[r²SCAN] NaAgS (I4/mmm): electron band mass = 0.47 m0
[WC] GeS, sheet: electron band mass = 0.17 m0
[vdW-DF-cx] MgZnSSe (R3m): electron band mass = 0.16 m0
[TPSS] SnGe2O6 (C2), +2% biaxial strain in the (010) plane, other dimensions held: electron band mass = 0.43 m0
[r²SCAN] Li₆SbBi (R3̄m): electron band mass = 0.35 m0
[r²SCAN] Hf₃ZrO₈ (P4̄2m), -2.25% isotropic strain within the (001) plane: electron band mass = 1.08 m0
[r²SCAN] Cs2SnBr3I3 (R3m): electron band mass = 0.32 m0
[GGA-PBEsol] Ca₂ScNbO₆ (Pmm2) (remark: doubtful): electron band mass = 0.96 m0